DFT results

[vdW-DF2] MnP-type vanadium(II) sulfide: density of states within about 0.2 eV of the Fermi energy = 0.860 states/eV per atom
[HSE06+BSE] Na2SnGeCl6 (R3), -1.5% uniaxial strain along [1-100]: lowest direct exciton binding energy = 1.076 eV, energy of the lowest optically active exciton = 3.616 eV, 589 nm refractive index with excitonic contributions included = 2.021
[GGA-PBEsol] CaBe2P2 (P-3m1): c33 = 175.9 GPa, c44 = 50.96 GPa, ν_VRH = 0.209, polycrystalline longitudinal elastic wave velocity v_l = 8.110 km/s, polycrystalline shear wave velocity = 4.917 km/s, θ_D from elastic constants = 647.4 K
[GGA-PBEsol] NaScOsH6 (F-43m): average volume per atom = 8.4 Å3/atom
[r²SCAN] Ca4PBiCl2 (P2/m): average volume per atom = 28.3 Å3/atom
[PET-OMAD-S (machine-learned potential)] TiHf3Se8 (C2/m) (remark: without LO-TO splitting): highest-frequency Γ mode without LO–TO splitting = 256 cm-1
[r2SCAN+SOC] V3Ta2 (Fmmm): ΔH_f = 0.04 eV per atom
[r2SCAN+SOC] PdZr2As3 (P-4m2): density of states within about 0.2 eV of the Fermi energy = 0.375 states/eV per atom